Computed values

crystal	symmetry	theory	net magnetic moment [μB per atom]
trigonal CoNiCu	P3m1	r2SCAN+rVV10	0.81
tetragonal rutile vanadium dioxide	-	DFT-PBE	0.33